Computed values

At the DFT-r2SCAN level, Pd$_{3}$Au$_{4}$Zn$_{4}$ in Immm shows an average interband ε₂ between 800 and 2500 nm of 35.

At the DFT-r2SCAN level, Sr$_{2}$PtP$_{2}$ in C2/m shows an average interband ε₂ between 800 and 2500 nm of 8.2.

According to DFT-r2SCAN, Y$_{4}$AuZn$_{2}$Al in R-3m has an average interband ε₂ between 800 and 2500 nm of 23.

At the DFT-r2SCAN level, Ho3Cu4Ge4 in Immm shows an average interband ε₂ between 800 and 2500 nm of 18.

At the r2SCAN+rVV10 level, Ti$_{2}$TaSe$_{6}$ in P-31m shows an average interband ε₂ between 800 and 2500 nm of 13.

According to DFT-r2SCAN, NbV$_{3}$Ga$_{2}$C$_{2}$ in P3m1 has an average interband ε₂ between 800 and 2500 nm of 26.

According to DFT-r2SCAN, Ta3WMn2 in P4/mmm has an average interband ε₂ between 800 and 2500 nm of 30.

According to DFT-r2SCAN, La$_{3}$RuIn in P2$_{1}$/m has an average interband ε₂ between 800 and 2500 nm of 36.

At the DFT-r2SCAN level, Y5HfRh6 in Immm shows an average interband ε₂ between 800 and 2500 nm of 32.

At the DFT-r2SCAN level, BaAgSn$_{2}$ in Cmcm shows an average interband ε₂ between 800 and 2500 nm of 18.

According to DFT-r2SCAN, Y$_{2}$Ir$_{4}$ZnGe$_{3}$ in P-4m2 has an average interband ε₂ between 800 and 2500 nm of 27.

At the DFT-r2SCAN level, Zr2Ir5Al in Pbam shows an average interband ε₂ between 800 and 2500 nm of 35.

At the DFT-r2SCAN level, ScVRu$_{2}$ in P4/mmm shows an average interband ε₂ between 800 and 2500 nm of 27.

At the DFT-r2SCAN level, YRhSn in P-62m shows an average interband ε₂ between 800 and 2500 nm of 20.

According to DFT-r2SCAN, ScIrAl$_{5}$ in P4/mmm has an average interband ε₂ between 800 and 2500 nm of 23.

At the DFT-r2SCAN level, TiNbMn$_{4}$ in R3m shows an average interband ε₂ between 800 and 2500 nm of 41.